Simulation summary

| crystal | system | theory | remark | stable charge state at the VBM of 4H-SiC [e] | q at EF = E_CBM (4H-SiC) [e] |
|---|---|---|---|---|---|
| Si on C's site near the interface of nitrided SiO2 on the polar faces of 4H-SiC | 0.4 Å into the 4H-SiC from interface 2, the C face, (000-1), of 4H-SiC against nitrided SiO2, at a site bonded to 1 O + 3 Si | HISS | one site in one model; shallow levels aren't counted; includes a wider rearrangement of the stack | 2 | 0.00 |